Simulation summary

Ba2Bi2O5 [C2/c] | r2SCAN+rVV10 | density: 7.24 g/cm³ | cohesive energy: 4.73 eV/atom
maleevite (BaSi2B2O8) | DFT (r2SCAN) | density: 3.75 g/cm³ | energy above competing phases: -14 meV/atom | cohesive energy: 6.57 eV/atom
Sc3PbC [Pm-3m] | DFT (r2SCAN) | density: 6.26 g/cm³ | energy above competing phases: -50 meV/atom | cohesive energy: 5.32 eV/atom | states at Fermi level: 0.51 per eV per atom
strontium hydride iodide [#129] | DFT (r2SCAN) | density: 4.36 g/cm³ | energy above competing phases: -41 meV/atom | cohesive energy: 3.16 eV/atom [observed: density 4.43 g/cm³ (PbClF type, 298 K)]
La2ThSi4 [#191] | r2SCAN+rVV10 | density: 6.01 g/cm³ | cohesive energy: 5.44 eV/atom | states at Fermi level: 0.88 per eV per atom
BaPd(BO3)2 [#148] | r2SCAN+rVV10 | density: 4.89 g/cm³ | energy above competing phases: 48 meV/atom | cohesive energy: 5.82 eV/atom
Mg2PN3 [#36] | DFT (r2SCAN) | density: 3.10 g/cm³ | energy above competing phases: -240 meV/atom
Sc2Al12H [Cmmm], no spin | DFT (r2SCAN) | density: 2.92 g/cm³ | cohesive energy: 3.74 eV/atom | states at Fermi level: 0.369 per eV per atom
CsBi2F7 [Immm] | DFT (r2SCAN) | density: 5.80 g/cm³ | energy above competing phases: 21 meV/atom | cohesive energy: 3.84 eV/atom
Li7Mg2Ga7O16 [Pc] | DFT (r2SCAN) | density: 4.00 g/cm³ | energy above competing phases: 14 meV/atom | cohesive energy: 4.77 eV/atom
rubidium aluminium sulfate [#164] | DFT (r2SCAN) | density: 2.93 g/cm³ | energy above competing phases: 34 meV/atom | cohesive energy: 4.78 eV/atom
BaCa2Mg3Si3 [P4/nmm] | DFT (PBE) | density: 2.75 g/cm³ | energy above competing phases: 26 meV/atom | cohesive energy: 3.06 eV/atom | states at Fermi level: 0.08 per eV per atom
InGaS3 [#164] | r2SCAN+rVV10 | density: 4.17 g/cm³ | energy above competing phases: 36 meV/atom | cohesive energy: 3.75 eV/atom
melilite-type Ca2ZnGe2O7 | DFT (r2SCAN) | density: 4.10 g/cm³ | energy above competing phases: 29 meV/atom | cohesive energy: 5.13 eV/atom
rocksalt yttrium monobismuthide [#225] | r2SCAN+rVV10 | density: 7.94 g/cm³ | energy above competing phases: -281 meV/atom | cohesive energy: 4.59 eV/atom | states at Fermi level: 0.11 per eV per atom
NdRh2Sb2 [#129] | DFT (r2SCAN) | density: 9.22 g/cm³ | energy above competing phases: -10 meV/atom | states at Fermi level: 0.48 per eV per atom